crystal; symmetry; case; method; remark; result
tungsten semicarbide; P-31m, #162; Mn(W) center; RPBE on r2SCAN geometries; not checked against measurements; defect formation energy of dissolved Mn, chemical potentials fixed by bulk Mn and bulk W -0.02 eV
dissociation of adsorbed Al(CH3)3Cl into adsorbed Al(CH3)3 and Cl on Ni(111); -; -; harmonic transition-state theory on RPBE//rev-vdW-DF2; "a bond is so stretched that an adsorbate may be little more than its pieces; further bonds break past the saddle"; "log10 k_fwd (s⁻¹) at 200 °C 9.7; log10 k_fwd (s⁻¹) at 300 °C 10.3; log10 k_fwd (s⁻¹) at 400 °C 10.6"
diamond cubic Si; Fd-3m; Ga on Si's site next to S on Si's site, charge 0, spin 1/2, about C3v symmetry, nucleus: Si with 4 Si at 2.35 to 2.36 Å, 3.86 Å from the atom with the most spin, mean of 3 alike; PBEsol on HSE06 geometries; probably depends on the cell's size; Voronoi spin population of the atom 0.008 electrons
gaseous NMe2Pr; -; name: N,N-dimethylpropylamine; binary-encounter-Bethe (BEB) theory on G0W0 levels//ωB97X-D3(BJ); not checked against measurements; "total electron-impact ionization cross section at 70 eV 17.5 Å²; total electron-impact ionization cross section at 100 eV 17.0 Å²; total electron-impact ionization cross section at 200 eV 13.4 Å²; total electron-impact ionization cross section at 500 eV 7.84 Å²; total electron-impact ionization cross section at 1000 eV 4.74 Å²"